Simulation summary

[one-shot HSE06 on r²SCAN+rVV10 orbitals and geometries] isolated slab with 2 metal-atom layers built from bulk P42/nmc HfO2 in the (110) orientation, indexed with a = 3.6 Å, b = 3.6 Å, c = 5.2 Å, 2 × (O → 2 F) per 26 Å² surface cell on each side (remark: not checked against measurements; the film left that phase as it relaxed, and what it became depends on the search; the k-mesh can miss a band edge): ionisation energy (mean of both faces) = 8.52 eV, electron affinity (mean of both faces) = 2.05 eV, calculated band gap (counting any surface states) = 6.46 eV
[r²SCAN+rVV10] free-standing (010) slab of polar orthorhombic (Pca21) ZrO2 with 6 cation layers, polarization along c, NH substituted for O on both surfaces, 1 per surface per 27 Å² cell (remark: not checked against measurements; sensitive to the arrangement of H; the k-mesh can miss a band edge): ionisation energy (mean of both faces) = 5.73 eV, electron affinity (mean of both faces) = 2.83 eV, calculated band gap (counting any surface states) = 2.90 eV